[DFT (r2SCAN)] excess Cu atom dissolved in fluorosilicate glass (SiOF) at 7% F, q = 0, average of the lowest-energy sites of the cells (remark: this method missed its lab check; the glass is a bond-switching model): NN distance around Cu = 2.19 angstrom
[DFT (r2SCAN)] bcc W(110) / δ-Ni2Si(010) junction, lower crystal first, 9:2 ratio of surface cells, max. strain 2.1%, 6° between close-packed directions of adjacent crystals (remark: this method missed its lab check; an idealized interface): W_adh, Ni2Si on W = 4.46 J m-2
[PBE0-D3(BJ)/SMD//B3LYP-D4] Si–N bond cleavage by H2O, aided by H2PO4⁻(aq), in the Si(NH2)3-N(SiH3)2 cluster model of silicon nitride, plus 3 explicit H2O, etchant conc. 1 M, proceeding associatively (remark: this method missed its lab check; probably overstates the barrier, as another protonated group would leave first; a lower path may exist; ωB97M-V's Si-N barriers are far below those from measured etch rates): ΔG‡(25 °C, largest rise from reactants or any earlier minimum, incl. off-path) = 120.6 kJ/mol, log10(k_Eyring/s⁻¹) per bond at 25 °C with 1 mol/L etchant = -8.3
[scalar-relativistic r2SCAN] an isolated pair of neutral Ge and Ta atoms, lowest electronic state found: E_HOMO at R = 0.8 Å = -4.78 eV, E_HOMO at R = 0.9 Å = -4.04 eV, E_HOMO at R = 1 Å = -4.60 eV, E_HOMO at R = 1.1 Å = -4.69 eV, E_HOMO at R = 1.2 Å = -4.77 eV, E_HOMO at R = 1.3 Å = -4.30 eV
[LAK on r2SCAN geometries] amorphous In-Ga-Zn oxide (In:Ga:Zn = 1:3:2), O atom (bonded to 2 In and 1 Ga; 3.24 Å from the defect) at interstitial H (charge -1; as H on metal; nearest metals In at 1.8 Å, Zn at 2.0 Å, In at 2.8 Å, Ga at 2.9 Å and Zn at 3.2 Å) (remark: such values missed their lab check; a learned potential made the glass; usually not the lowest form at this charge): ¹⁷O quadrupole coupling constant (C_Q) = 3.04 MHz
[ωB97X-D3(BJ)] gaseous Ru(C6H6), name: (benzene)ruthenium: central atom–ligand distance d(Ru–C) = 2.227 angstrom
[ωB97M-V//r2SCAN+rVV10] H-terminated Si(110), reaction GaCl3(g) + H* → GaCl2* + HCl(g) (exchange with a surface group; the two bonds swap partners) at a surface Si atom, lateral cell area of 1.25 nm² (remark: not checked against measurements; a higher saddle may lie on the way; other bonds change too): activation energy from the adsorbed state = 1.77 eV, relative energy of the transition state (zero = separated reactants) = 1.19 eV, reverse barrier height with respect to the products in their adsorbed state = 1.17 eV, overall energy barrier including desorption (largest rise from any state to a later one) = 1.77 eV
[optB88-vdW//rev-vdW-DF2] Ru(cymene)(chd) adsorbed on Ru(0001) precovered with 3.8 NH per nm², 1.59 nm² cell, chd: 1,3-cyclohexadiene, cymene: p-cymene (remark: the same calculation in rev-vdW-DF2 missed its lab check on clean surfaces): adsorption energy E_ads (negative = bound) = -1.34 eV
[B2GP-PLYP-D3(BJ)//ωB97X-D3(BJ)] the gas-phase dissociative ionization e⁻ + SiH3(NH2) → SiH3 + NH2⁺ + 2 e⁻ (remark: not checked against measurements): thermochemical onset at 0 K = 15.39 eV
[optB88-vdW//PBE0-D3(BJ)] gas-phase reaction SiBr3N(CH3)2 → SiBr2N(CH3)2 + Br (remark: not checked against measurements): enthalpy of reaction at 298 K = 350.0 kJ/mol
[PBEsol ΔSCF on r2SCAN+rVV10 geometries] amorphous InGaZnO4 with 6.9 OH per nm², surface O atom (bonded to Ga, and to Si of the adsorbate; 0.4 Å below the adsorbate-free surface's top heavy atom; one of 2 alike) beside the adsorbed product of the step O-H* + O-SiHCl2* → (O)2SiHCl* + HCl (earlier: SiHCl3 binds at O-H and loses Cl as HCl), coverage 0.86 per nm² (remark: its lab check passed, but had no case like this; one small patch, and a learned potential made the glass; the surface is metastable, as it has a lower form; the product may have lower forms): O 1s binding energy (referenced to the vacuum level of the adsorbate-free surface, calibrated to one measured line) = 536.00 eV, O 1s core-level shift with respect to the substrate line = 1.35 eV
[DFT-LDA] orthorhombic antipolar Hf0.5Zr0.5O2 (space group No. 61, Pbca) containing lanthanum on 6.25% of its cation sites and charge-balancing oxygen vacancies on 1.56% of its O sites, lattice-matched to the polar phase's (001) plane under +3% biaxial strain, own minimum-energy orientation, cation disorder from a single Hf15Zr15La2O63 SQS (remark: not checked against measurements): total energy relative to the ferroelectric orthorhombic (Pca2_1) film = -27.7 meV per formula unit